- polar orthorhombic (Pca21) HfO2 with Eu on 18.8% of the cation sites and compensating vacancies on 4.69% of the O sites, stress-free, one quasi-random Hf26Eu6O61 cell: r²SCAN+rVV10 (remark: the polar phase is strongly distorted; a more distorted form of the stress-free polar phase is lower) effective coordination of Eu atoms 6.7, mean bond length at Eu sites 2.322 Å, effective coordination of Hf atoms 6.4, mean bond length at Hf sites 2.123 Å, effective coordination of O atoms 3.3, mean bond length at O sites 2.146 Å